DFT results

Zn2BeGe3As6 (space group C2, #5)
functional: SevenNet-0 (machine-learned potential)
lowest zone-center optical phonon frequency (negative if imaginary): 60.81 1/cm

Zn2PbBeS4 (space group I-42m, #121), in the unit cell of BeHgZn2S4
functional: DFT-r2SCAN
lowest zone-center optical phonon frequency (negative if imaginary): 21.71 1/cm

Al4SbBi3 (space group P-43m, #215)
functional: HSE12s
lowest zone-center optical phonon frequency (negative if imaginary): 49.26 1/cm

Ca2RbBO3Br2 (space group R32, #155)
functional: DFT-PBEsol
lowest zone-center optical phonon frequency (negative if imaginary): 16.47 1/cm
average high-frequency dielectric constant: 2.374
zero-frequency electronic refractive index (directional average): 1.541
optical anisotropy Δn (n_e − n_o): -0.013

AgRuY2C (space group P4/mmm, #123)
functional: DFT-r2SCAN
lowest zone-center optical phonon frequency (negative if imaginary): 54.66 1/cm

Rb2HOBr (space group P2_1/m, #11), +1% strain applied along the [001] axis
functional: DFT-PBEsol
lowest zone-center optical phonon frequency (negative if imaginary): 32.70 1/cm
average high-frequency dielectric constant: 2.605
zero-frequency electronic refractive index (directional average): 1.614

Ruddlesden-Popper SnBa2O4, [001], [100] shear strain component = +1.5%
functional: DFT-PBEsol
lowest zone-center optical phonon frequency (negative if imaginary): 86.68 1/cm

Sn2Au2InAg (space group R3m, #160)
functional: MACE-MPA-0 (machine-learned potential)
lowest zone-center optical phonon frequency (negative if imaginary): 27.22 1/cm

γ-MoC (space group P-6m2, #187), biaxially strained by +1% in the (10-10) plane
functional: PET-OMAD-S (machine-learned potential)
lowest zone-center optical phonon frequency (negative if imaginary): 553.2 1/cm

RhLa2Se (space group R-3m, #166)
functional: MACE-MPA-0 (machine-learned potential)
lowest zone-center optical phonon frequency (negative if imaginary): 58.86 1/cm

RuBr3 (space group C2/m, #12)
functional: rVV10
lowest zone-center optical phonon frequency (negative if imaginary): 43.12 1/cm

InPO4 (space group I4_1/amd, #141)
functional: DFT (LDA)
lowest zone-center optical phonon frequency (negative if imaginary): 90.71 1/cm